r2SCAN meta-GGA predicts that a substitutional Sc impurity at the Hf site paired with a vacant O site in HfZrO4 in No. 7 (on the O sublattice with 2 Hf and 1 Zr neighbours, average bond length 2.11 Å, total magnetization 1 μB for q = +2 and 0 μB for q = +1) (remark: one charge would lose its carrier to a band; such values missed their lab check) has an effective phonon energy at charge +2, +2/+1 configuration coordinate of 27 meV, a reorganisation energy λ for q = +1, starting at the q = +2 equilibrium geometry of 1.07 eV, an electron–phonon coupling strength (Huang–Rhys factor) in charge state +1, from the geometry of charge state +2 of 26, an effective phonon energy at charge +1, +2/+1 configuration coordinate of 35 meV and a free-to-bound emission linewidth at 0 K (electron capture in charge state +2) of 0.56 eV.

HISS gives substitutional Ge paired with F at an interstitial site in Si (net spin moment: 1 μB for charge 0, 0 μB for charge -1, metastable defect configuration for charge 0) (remark: one charge is never the lowest (negative U); the pair isn't bound at some charges; such values missed their lab check) an effective phonon energy at charge 0, 0/-1 configuration coordinate of 27 meV, a reorganisation energy λ for q = -1, starting at the q = 0 equilibrium geometry of 0.36 eV, an electron–phonon coupling strength (Huang–Rhys factor) in charge state -1, from the geometry of charge state 0 of 11, an effective phonon energy at charge -1, 0/-1 configuration coordinate of 32 meV and a free-to-bound emission linewidth at 0 K (electron capture in charge state 0) of 0.24 eV.

HSE06 hybrid DFT gives a substitutional Mg impurity at the Zr site in monoclinic ZrO2 in No. 14 (spin state with total moment 2 μB for defect charge +2 and 1 μB for defect charge +1) (remark: the same atoms are lower as another defect; such values missed their lab check) an effective phonon energy at charge +2, +2/+1 configuration coordinate of 32 meV, a reorganisation energy λ for q = +1, starting at the q = +2 equilibrium geometry of 1.26 eV, an electron–phonon coupling strength (Huang–Rhys factor) in charge state +1, from the geometry of charge state +2 of 30, an effective phonon energy at charge +1, +2/+1 configuration coordinate of 37 meV and a free-to-bound emission linewidth at 0 K (electron capture in charge state +2) of 0.57 eV.

r2SCAN meta-GGA gives a substitutional Zn impurity at the Ga site in β-Ga2O3 (Ga site, CN = 4 (O), d_avg = 1.84 Å, M = 1 μB (q = 0), 0 μB (q = -1), metastable at q = -1) (remark: such values missed their lab check) an effective phonon energy at charge 0, 0/-1 configuration coordinate of 38 meV, a reorganisation energy λ for q = -1, starting at the q = 0 equilibrium geometry of 0.54 eV, an electron–phonon coupling strength (Huang–Rhys factor) in charge state -1, from the geometry of charge state 0 of 9.2, an effective phonon energy at charge -1, 0/-1 configuration coordinate of 44 meV and a free-to-bound emission linewidth at 0 K (electron capture in charge state 0) of 0.44 eV.

HSE06 hybrid DFT predicts that a substitutional Cu impurity at the Ge site in argutite (GeO2) (spin state with total moment 3 μB for defect charge 0 and 2 μB for defect charge -1) (remark: such values missed their lab check) has an effective phonon energy at charge 0, 0/-1 configuration coordinate of 36 meV, a reorganisation energy λ for q = -1, starting at the q = 0 equilibrium geometry of 1.13 eV, an electron–phonon coupling strength (Huang–Rhys factor) in charge state -1, from the geometry of charge state 0 of 23, an effective phonon energy at charge -1, 0/-1 configuration coordinate of 42 meV and a free-to-bound emission linewidth at 0 K (electron capture in charge state 0) of 0.58 eV.